[PBEsol] cubic perovskite lead(II) zirconate: computed smallest direct gap = 2.345 eV